Simulation summary

HSE06 (relaxed in HSE06) run on interstitial O in loosely packed, low-density amorphous InGaZnO₄ (5.53 g/cm³), at a site where it rests at charge 0 as a peroxide ion, with O bonded to Zn at 1.98 Å, In at 2.17 Å, and O bonded to Ga at 1.99 Å, Zn at 2.05 Å, In at 2.57 Å (remark: a learned potential made the glass; not checked against measurements, and a related check on crystals missed; the RPA puts such levels lower in energy; one site in one model) finished: (0/-2) thermodynamic transition level below the conduction band edge = 0.92 eV